First-principles data

Crystal & Space group & Functional & Formation energy per atom [eV/atom] \\
\hline
NiCoHf$_4$ & #97 & DFT-r2SCAN & -0.26 \\
MnNbGe & #62 & DFT-r2SCAN & -0.42 \\
TiCoPdAl & F-43m & DFT-r2SCAN & -0.66 \\
Cs3Pm2BiSe6 & C2/m & r2SCAN+rVV10 & -1.67 \\
Cs3RbTl2F9 & P-3m1 & DFT-r2SCAN & -2.53 \\
OsV$_7$ & #139 & DFT-r2SCAN & -0.23 \\
IrRhCaAs$_2$ & #119 & DFT-r2SCAN & -0.74 \\
Fe$_5$V$_3$B$_2$ & #127 & DFT-r2SCAN & -0.17 \\
Sn2(SO4)3 & R-3 & DFT-r2SCAN & -1.45 \\
IrRh$_2$W & #38 & DFT-r2SCAN & -0.32 \\
Sn$_6$Fe$_6$Hf & #191 & DFT-r2SCAN & 0.00 \\
AuPd$_2$Mg$_2$ & #36 & DFT-r2SCAN & -0.59 \\